{"formula": "Nb_3/β-Si3N4(10-10), NH2 density 4.5 nm⁻², NH density 4.5 nm⁻²", "case": "not reacted with the substrate", "xc": "rev-vdW-DF2", "remark": "the same calculation in r2SCAN+rVV10 missed its lab check; may include a change of the surface itself; rests on an intact structure that is metastable against reacting with the surface; the flat form isn't level", "heaped or upright minus flat-lying energy difference [eV]": 0.45}
{"formula": "Ru_6 on single-layer MoTe2", "case": "not reacted with the substrate", "xc": "PBEsol", "remark": "the same calculation in r2SCAN+rVV10 missed its lab check; rests on an intact structure that is metastable against reacting with the surface; its magnetic state differs between methods; the flat form isn't level", "heaped or upright minus flat-lying energy difference [eV]": -0.93}